Se-doped Cu Σ5 (210)[001] symmetric tilt grain boundary (fcc), solute coverage of one atom per 0.86 nm² | PBEsol (remark: only its sign in r2SCAN was checked against measurements) | Rice-Wang change in the work of separation per solute atom (negative if embrittling) (solute left where the cleavage finds it): -1.38 eV
Hf2Si (space group I4/mcm), Hf on Si's site paired with one Si vacancy | RPBE (remark: the same calculation in r2SCAN missed its lab check on diffusion in compounds; a lower path may exist) | migration barrier (in the basal plane): 5.45 eV | activation energy of diffusion, formation plus migration (in the basal plane, stoichiometric crystal at 300 °C): 10.76 eV
elementary step Al(N(CH3)2)3* + CuCl* → Al(N(CH3)2)3Cl* + Cu* on the Al termination of θ-CuAl2(001) | r2SCAN+rVV10//rev-vdW-DF2 (remark: this method puts whole depositions too far uphill; the surface itself rearranges) | reaction energy (each species adsorbed separately): -0.47 eV
second transition state in the aqueous cleavage of the Si-C bond of Si(OH)3-CH=CH2 (a cluster model of a low-k film, as made or after a plasma) by OH⁻, 3 further explicit waters, etchant at 1 mol/L, associative path; at this point: Si-C breaks and H transfer | ωB97M-V/SMD//B3LYP-D4 | Si-C Wiberg bond order (bond to the leaving group): 0.19 | intrinsic atomic orbital charge on the central Si: 1.88 e | intrinsic atomic orbital charge on the leaving C: -0.67 e
amorphous SiO2 with 2.1 OSiMe3 and 2.1 OH per nm², C atom (in C2H4O2; bonded to 3 H and C) of reacted acetic acid (turned into C3H7O2 (with CH3 from the slab, on Si)), coverage = 0.69/nm2 | PBEsol ΔSCF on r2SCAN+rVV10 geometries (remark: its lab check passed, but had no case like this; one small patch, and a learned potential made the glass; the surface is metastable, as it has a lower form; other products may be lower) | core-level C 1s binding energy (from the vacuum level of the adsorbate-free surface, calibrated to one measured line): 289.66 eV
Ga-doped 4H-SiC (P6₃mc, 3.0×10²¹ cm⁻³, 6.25% of C sites substituted), periodically repeated neutral dopants, h site coordinated by 4 Si, r2SCAN lattice constants of the pristine host, site symmetry 3m, no SOC | TASK on r2SCAN geometries (remark: not checked against measurements; another form is close in energy, and other methods may prefer it) | magnetic moment per dopant: 0.49 μB | magnetic moment on Ga: 0.15 μB | magnetic moment on Ga's neighbors: 0.10 μB
A-La2O3, V_O center, charge -1, spin 1/2, on the O site with 6 La at a mean 2.73 Å, about C3v symmetry, nucleus: La with 7 O at 2.37 to 2.82 Å, with the most spin, mean of 3 alike | DD-PBE0 on HSE06 geometries (remark: hardly checked against measurements for such a metal; this charge is never the stable one; the defect's images may have set the spin's place; the orbital term is left out, and may be large; the isotropic part lacks core polarization) | isotropic ¹³⁹La hyperfine coupling a: -6.08 MHz | axial ¹³⁹La hyperfine coupling b (A∥ = a + 2b): 4.77 MHz
β-Si3N4(0001) with 6.0 OH/nm² and 6.0 NH/nm², reaction O-H* + Ru(cymene)(chd) → O-Ru(chd)(cymene·H)* (Ru(cymene)(chd) = (1,3-cyclohexadiene)(p-cymene)ruthenium), lateral cell area 1.50 nm², under 10 Pa of gas | transition-state theory on rev-vdW-DF2//r2SCAN+rVV10 (remark: this method missed its lab check on sticking probabilities; a lower path may exist; the product can fall back, so it assumes a further step that takes 1 s; the saddle may be that of another motion; the slab has a lower form; with estimated vibrations) | log10 of the net rate per site in s⁻¹, ignoring competing reactions (150 °C): -18.2 | log10 of the net rate per site in s⁻¹, ignoring competing reactions (250 °C): -17.9 | log10 of the net rate per site in s⁻¹, ignoring competing reactions (350 °C): -17.6 | log10 of the net rate per site in s⁻¹, ignoring competing reactions (450 °C): -17.5
NiAl (space group No. 221), N_i center, minimum-energy position, for NH3 decomposing to dissolved N and free H2 | r2SCAN+rVV10 on rescaled r2SCAN geometries (remark: not checked against measurements) | solution energy (without zero-point energy): 2.39 eV | solution energy (with zero-point energy from r2SCAN): 1.97 eV
isolated slab with 8 metal-atom layers built from bulk P42/nmc Hf0.5Zr0.5O2 in the (112) orientation, indexed with a = 3.6 Å, b = 3.6 Å, c = 5.2 Å, Hf and Zr on alternating planes, each surface with 1 added O in peroxide form per 37 Å² | r2SCAN+rVV10 (remark: not checked against measurements; rough) | energy of a triplet state above the singlet: 4.0 eV
gas-phase dissociative electron attachment e⁻ + GaMe3(NMe3) → GaMe3⁻ + NMe3 | B2GP-PLYP-D3(BJ)//ωB97X-D3(BJ) (remark: not checked against measurements) | thermochemical threshold energy at 0 K: 1.13 eV
gas-phase reaction NbI5 → NbI4 + I | ωB97M(2)//PBE0-D3(BJ) (remark: not checked against measurements) | bond dissociation enthalpy at 298 K: 138.0 kJ/mol
neutral He atom interacting with a neutral Zr atom in vacuum, lowest-energy state found, with respect to the isolated atoms | scalar-relativistic Hartree-Fock (remark: not checked against measurements) | interaction energy (0.07 Å apart): 9538.5 eV | interaction energy (0.1 Å apart): 5581.2 eV | interaction energy (0.125 Å apart): 3871.8 eV | interaction energy (0.15 Å apart): 2806.9 eV | interaction energy (0.2 Å apart): 1627.7 eV | interaction energy (0.25 Å apart): 1048.7 eV
α-Al2O3, C_O center, charge +3, spin 1/2, about C1 symmetry, nucleus: C with 2 O at 1.41 to 1.43 Å and 2 Al at 2.16 to 2.18 Å, part of the defect and with the most spin | PBEsol on HSE06 geometries | isotropic ¹³C hyperfine coupling a: 93.0 MHz | axial ¹³C hyperfine coupling b (A∥ = a + 2b): 64.9 MHz | net spin on the atom (in its Voronoi cell): 0.566 electrons
TiSi2 (space group No. 70), Cl_i diffusion, at rest Cl takes a site of Si and pushes that atom out, with a the shortest axis and c the longest, at the highest saddle for diffusion within the (010) plane, Cl next to 6 Si and 2 Ti, host Si displaced off the lattice sites | r2SCAN | vibrational energy ħω of Cl in the fixed host (lower of two modes across the path): 30 meV | vibrational energy ħω of Cl in the fixed host (higher of two modes across the path): 45 meV
the reaction CHC* → CH* + C* on Si-terminated NbSi2(10-12) | r2SCAN+rVV10//rev-vdW-DF2 (remark: the same calculation in rev-vdW-DF2 missed its lab check) | activation barrier from the adsorbed reactant: 1.29 eV
Ru(EtCp)2 adsorbed on Al-terminated RuAl(100) precovered with 1.2 (EtCp) per nm², 1.61 nm² cell | RPBE//rev-vdW-DF2 (remark: the same calculation in rev-vdW-DF2 missed its lab check on clean surfaces; the search may have missed a lower arrangement of the layer) | adsorption energy (negative if bound): 0.93 eV | change in adsorption energy from the clean surface (positive if weaker): 0.64 eV
the aqueous cleavage of the Si-C bond of Si(OH)3-CH3 (a cluster model of a low-k organosilicate) by HF with H3O⁺, 3 further explicit waters, etchant at 1 mol/L, its parts already together, associative path | ωB97M-V/C-PCM//B3LYP-D4 (remark: this method missed its lab check) | Gibbs energy of the reactant complex relative to the separated reactants (25 °C): 20.6 kJ/mol | Gibbs energy of the first transition state relative to the separated reactants (Si-F forms and 3 H transfers, 25 °C): 69.6 kJ/mol | Gibbs energy of the intermediate relative to the separated reactants (adduct, 25 °C): 16.6 kJ/mol | Gibbs energy of the second transition state relative to the separated reactants (Si-C breaks and 2 H transfers, 25 °C): 161.6 kJ/mol | Gibbs energy of the product complex relative to the separated reactants (25 °C): -87.1 kJ/mol
reaction Hf(cyclo[CCHCHCHCH])* → Hf* + cyclo[CCHCHCHCH]* on Hf/N-terminated HfN(100) | optB88-vdW//rev-vdW-DF2 (remark: the same calculation in rev-vdW-DF2 missed its lab check; the program warned about an electronic state; DFT didn't follow the whole path) | activation barrier from the adsorbed reactant: 1.86 eV
gas-phase dissociation Rh(acac)(CO)⁺ → Rh(CO) + acac⁺ (rearranged), acac: acetylacetonato | ωB97M-V//ωB97X-D3(BJ) (remark: not checked against measurements) | dissociation energy at 0 K: 4.15 eV
reaction 6 Zn(C2H5)2(g) + 2 MoOF4(g) → Mo(s) + MoO2F2(g) + 6 Zn(C2H5)F(g) + 3 C2H4(g) + 3 C2H6(g) | RPBE//rev-vdW-DF2 (remark: this method missed its lab check, putting depositions too far uphill) | electronic reaction energy: -1.10 eV | reaction free energy with each gas at 1 bar (200 °C): -4.64 eV | reaction free energy with each gas at 1 bar (300 °C): -5.34 eV | reaction free energy with each gas at 1 bar (400 °C): -6.01 eV
bare W(110), bis(cyclopentadienyl)dihydridomolybdenum adsorbed on a full inhibitor layer of aniline (bound by aniline → C6H6N* + ½ H2; 2.0 per nm²), 1.48 nm² cell | transition-state theory on rev-vdW-DF2//r2SCAN+rVV10 (remark: not checked against measurements; with estimated vibrations) | Arrhenius activation energy of molecular desorption (250 °C): 1.22 eV | log10 of the rate constant of molecular desorption in s⁻¹ (150 °C): 3.3 | log10 of the rate constant of molecular desorption in s⁻¹ (250 °C): 6.1 | log10 of the rate constant of molecular desorption in s⁻¹ (350 °C): 8.0
amorphous oxide with a metal composition of In:Ga:Zn = 5:1:3, Zn atom (bonded to 4 O; 2.94 Å from the defect) at interstitial H (charge -1; as H on metal; nearest metals Zn at 1.6 Å, Zn at 1.7 Å, Zn at 2.9 Å, In at 2.9 Å and Ga at 3.0 Å) | LAK on r2SCAN geometries (remark: such values missed their lab check; a learned potential made the glass; usually not the lowest form at this charge) | quadrupole coupling C_Q of ⁶⁷Zn: -22.2 MHz
amorphous InGaZnO4 of low density (5.24 g/cm³), In atom (neighbours O at 2.07, 2.07, 2.11, 2.12 and 2.32 Å; nearest metal Zn at 2.96 Å; 5.73 Å from the defect) at an O vacancy holding one H (charge 0; as H on metal; the missing O was bonded to 2 In and 2 Zn; nearest metals In at 2.1 Å, Zn at 2.4 Å, In at 2.4 Å, Zn at 2.6 Å and Ga at 4.1 Å) | LAK on r2SCAN geometries (remark: not checked against measurements; a learned potential made the glass; the isotropic part lacks core polarization; this form is never the stable one in HSE06) | isotropic ¹¹⁵In hyperfine coupling: 75.2 MHz | principal ¹¹⁵In hyperfine value (smallest in size): 72.3 MHz | principal ¹¹⁵In hyperfine value (middle in size): 72.9 MHz | principal ¹¹⁵In hyperfine value (largest in size): 80.4 MHz